AlAsGa$_2$STe$_2$ in Cm, No. 8 was studied in HSE (remark: doubtful: it includes the strain energy of another functional's geometry), where its alloy formation enthalpy from the Cm parent compounds Ga$_2$AlAsTe$_3$ and Ga$_2$AlAsS$_3$ equals -15.64 meV/atom.